Calculated properties

r2SCAN + T-matrix and Boltzmann transport predicts that the Cu_C defect in 3C-silicon carbide (charge +2, 1 unpaired electron, no free-carrier scattering) (remark: this method missed its lab check on dopants that give free carriers; the defect's scattering is probably a little low; leaves out scattering by the defect's spin or reorientation; may not be converged in the phonon mesh; rough, as its electronic state depends on the k-points) has a critical defect concentration for a 10% drop in κL at 300 K of 1.4e+18 cm^-3 and a critical defect concentration for a 50% drop in κL at 300 K of 2.6e+19 cm^-3.

r2SCAN + T-matrix and Boltzmann transport predicts that the Cu_Zn defect in wurtzite zinc(II) oxide (charge +1, 2 unpaired electrons, no free-carrier scattering, averaged over directions) (remark: this method missed its lab check on dopants that give free carriers; the defect's scattering is probably a little low; leaves out scattering by the defect's spin or reorientation; the change in the bonds probably reaches beyond the atoms calculated; sensitive to a small gap between the defect's levels) has a critical defect concentration for a 10% drop in κL at 300 K of 4.6e+19 cm^-3 and a critical defect concentration for a 50% drop in κL at 300 K of 6.4e+20 cm^-3.

PBEsol (partly with r2SCAN force constants) + T-matrix and Boltzmann transport predicts that interstitial B in wurtzite BeO (P63mc) (charge +3, no free-carrier scattering, averaged over directions) (remark: the same calculation in r2SCAN missed its lab check on dopants that give free carriers; the defect's scattering is probably a little low) has a critical defect concentration for a 10% drop in κL at 300 K of 5.3e+18 cm^-3 and a critical defect concentration for a 50% drop in κL at 300 K of 6.5e+19 cm^-3.